Simulation summary

According to r2SCAN meta-GGA, 2H-aluminium phosphide has a V/N of 20.5 Å³ per atom.